Calculations on the (Si_Zr + Mg_Zr) complex in monoclinic zirconium dioxide (charge -1, spin 1/2, about C1 symmetry, nucleus: O with 3 Zr at 2.06 to 2.18 Å, 2.51 Å from the atom with the most spin) with DD-PBE0 on HSE06 geometries (remark: this charge is never the stable one; the sign means little, as η is near 1) yield a quadrupole coupling eQVzz/h of ¹⁷O of -1.06 MHz. With r2SCAN on HSE06 geometries, we obtain for Ti on Hf's site next to interstitial F in monoclinic HfO2 (P21/c) (charge -2, spin 1/2, about C1 symmetry, nucleus: O with 1 Ti at 1.97 Å and 2 Hf at 2.05 to 2.08 Å, 1.97 Å from the atom with the most spin) a quadrupole coupling eQVzz/h of ¹⁷O of -1.17 MHz and a net spin on the atom (in its Voronoi cell) of -0.005 electrons. With r2SCAN on HSE06 geometries, we obtain for the Mn_Hf defect in HZO (HfZrO4) (Pc) (polar orthorhombic phase, Hf and Zr in alternate (001) planes, charge 0, spin 3/2, about C1 symmetry, nucleus: O with 1 Mn at 1.90 Å, 1 Hf at 2.07 Å and 1 Zr at 2.21 Å, 1.9 Å from the atom with the most spin) a quadrupole coupling eQVzz/h of ¹⁷O of -4.71 MHz and a net spin on the atom (in its Voronoi cell) of 0.001 electrons. Calculations on the (Mg_Al + C_Al) complex in alpha-aluminum oxide (R-3c) (charge +3, spin 3/2, about C1 symmetry, nucleus: O with 4 Al at 1.88 to 2.07 Å, 4.46 Å from the atom with the most spin) with r2SCAN on HSE06 geometries (remark: the ground state is unsure) yield a quadrupole coupling eQVzz/h of ¹⁷O of -2.41 MHz and a net spin on the atom (in its Voronoi cell) of 0.240 electrons. Calculations on the (P_Si + P_Si) complex in zirconium orthosilicate (ZrSiO4) (I41/amd) (charge +1, spin 1/2, about Cs symmetry, nucleus: O with 1 P at 1.52 Å and 2 Zr at 2.27 to 2.34 Å, 2.27 Å from the atom with the most spin) with r2SCAN on HSE06 geometries (remark: this charge is never the stable one) yield a quadrupole coupling eQVzz/h of ¹⁷O of -5.12 MHz and a net spin on the atom (in its Voronoi cell) of 0.032 electrons. With r2SCAN on HSE06 geometries, we obtain for Ni on Ge's site in rutile GeO2 (P42/mnm) (charge -2, spin 1, about D2h symmetry, nucleus: O with 2 Ge at 1.80 Å and 1 Ni at 2.00 Å, 2.0 Å from the atom with the most spin, mean of 2 alike) a quadrupole coupling eQVzz/h of ¹⁷O of 7.27 MHz and a net spin on the atom (in its Voronoi cell) of 0.036 electrons. Calculations on the K_Ga defect in monoclinic gallium(III) oxide (charge +2, spin 2, on the Ga site with 4 O at a mean 1.84 Å, about C1 symmetry, nucleus: O with 2 Ga at 1.85 to 1.87 Å and 1 K at 2.29 Å, 3.77 Å from the atom with the most spin) with PBEsol on HSE06 geometries (remark: a lower, rearranged state exists; the ground state is unsure; the sign means little, as η is near 1) yield a quadrupole coupling eQVzz/h of ¹⁷O of 7.80 MHz. Calculations on the Ag_Ti defect in rutile (titania) (charge 0, spin 1/2, about D2h symmetry, nucleus: O with 3 Ti at 1.95 to 1.97 Å, 4.54 Å from the atom with the most spin, mean of 2 alike) with r2SCAN on HSE06 geometries (remark: this charge is never the stable one) yield a quadrupole coupling eQVzz/h of ¹⁷O of 1.28 MHz and a net spin on the atom (in its Voronoi cell) of 0.012 electrons. Calculations on the (F_O + B_Mg) complex in magnesia (MgO) (Fm-3m) (charge +1, spin 1/2, about Cs symmetry, nucleus: O with 5 Mg at 1.97 to 2.06 Å, 2.77 Å from the atom with the most spin, mean of 2 alike) with r2SCAN on HSE06 geometries yield a quadrupole coupling eQVzz/h of ¹⁷O of 1.40 MHz and a net spin on the atom (in its Voronoi cell) of 0.043 electrons.